DFT results

We ran DFT-r2SCAN on Cl1 Ga1 O3 Ra2 in P4/nmm and found that its volume is 19.0 Å³/atom.

When Au3 Cl6 Fe1 in P312 is calculated with r²SCAN+U+rVV10, the largest atomic moment is 4.02 μB, the magnetisation is 0.00 T and the lead of parallel spins over the best other order is -7.4 meV per magnetic atom.

We ran DFT-PBE on CrVO4 in Cc and found that its largest atomic moment is 2.04 μB, its magnetisation is 0.00 T and its lead of parallel spins over the best other order is -6.1 meV per magnetic atom. Measurements on CrVO4 (Cmcm) find an ordered moment of 2.1 μB (for Cr, 4.2 K).

We ran r²SCAN+U on Al2 Cr1 Ga1 O6 in Cmc2_1 and found that its net magnetic moment is 0.00 μB/atom.

When Bi1 I1 O1 in P4/nmm is calculated with DFT-PBE, the formation energy is -0.96 eV/atom.

We ran DFT-PBE on Cr3MnB4 in Pmm2 and found that its formation energy is -0.51 eV/atom.

We ran r²SCAN+rVV10 on Ag2 Ba1 Ge2 in I4/mmm and found that its bulk modulus is 68 GPa.

When Li5 N3 Zr1 in Imm2 is calculated with DFT-r2SCAN, the computed least direct gap is 3.65 eV.